Computed values

Within HSE12s, PbBrI (R3̄m) (+2% (0001) biaxial strain, out-of-plane dimension fixed) is found to have a theoretical VBM–CBM gap of 2.81 eV.

Rh₆ZnAgGa₄ (I4/mmm) was studied in hybrid DFT (HSE06), where its V/N equals 13.8 Å3/atom.

Within MACE-MPA-0 (machine-learned potential), ordered Sn₀.₂₅Si₀.₇₅ (R3̄m) is found to have a V/N of 24.0 Å3/atom.

Within hybrid DFT (HSE06), Ca2Rh3As (R-3m) (+0.5% biaxial strain in the (0001) plane) is found to have a V/N of 17.5 Å3/atom.

Within hybrid DFT (HSE06), Zr₂SnSe₃Te₃ (P3m1) (at the lattice parameters of Zr₂TiSe₃Te₃) is found to have a theoretical VBM–CBM gap of 0.00 eV.

Within DFT (PBEsol), TaNbAu (P4/nmm) is found to have a room-temperature resistivity of 21.5 μΩ·cm.

Within hybrid DFT (HSE06), FrAgF5 (C2/m) is found to have a V/N of 19.5 Å3/atom.

MgZrZn₂ (P4/mmm) was studied in DFT (PBEsol), where its direction-averaged resistivity scaling figure of merit (ρ_0λ) equals 11.78 10⁻¹⁶ Ω m², its bulk resistivity × MFP, basal plane equals 10.67 10⁻¹⁶ Ω m², its ρλ along the c-axis equals 14.90 10⁻¹⁶ Ω m², its Poisson's ratio (Hill) equals 0.284, its isotropic aggregate V_P equals 4.789 km s⁻¹ and its isotropic aggregate V_S equals 2.632 km s⁻¹.

Within PBEsol+SOC, TiCo₃Ga₄ (P4/mmm) is found to have a near-Fermi-level density of states (DOS, window half-width ≈ 0.2 eV) of 0.503 states/eV per atom.

ordered ZnTe₀.₇₅Se₀.₂₅ (Amm2) was studied in BEEF-vdW (remark: without LO-TO splitting), where its highest-frequency Γ mode without LO–TO splitting equals 187 cm⁻¹.

Ba₂LaNbO₆ (I4/m) (+0.8% uniaxial deformation along [100]) was studied in DFT (r2SCAN), where its frequency of the lowest Γ-point optical mode (negative values denote imaginary frequencies) equals -56.41 cm⁻¹.

La₃Au₃SbP₂H₃ (R3) was studied in PBEsol+D3(BJ) (remark: doubtful: the gap is so narrow that the bands may be inverted), where its directionally averaged hole effective mass (harmonic mean) equals 0.298 m_0.

Within DFT (r2SCAN), ScRuNiGa (F4̄3m) (at the lattice parameters of ScRuNiAl) is found to have a theoretical VBM–CBM gap of 0.00 eV.

ZnPdAu₆ (I4/mmm) was studied in hybrid DFT (HSE06), where its frequency of the lowest Γ-point optical mode (negative values denote imaginary frequencies) equals 54.08 cm⁻¹.

SrBi₂SnO₆ (R3) (4 GPa) was studied in r2SCANh, where its theoretical VBM–CBM gap equals 4.04 eV.

Within DFT (LDA), CdHgZn₅Te₇ (R3m) (remark: doubtful: it includes the strain energy of another functional's geometry) is found to have a ΔH_f of -0.22 eV per atom.